Computed values

| Compound | Method | Remark | Activation barrier from the adsorbed reactant [eV] |
|---|---|---|---|
| CH3NC(CH2)NCH2(ads) → CH3NC(CH2)NCH(ads) + H(ads) on the Ru(10-11) surface | r2SCAN+rVV10//rev-vdW-DF2 | the same calculation in rev-vdW-DF2 missed its lab check | 0.42 |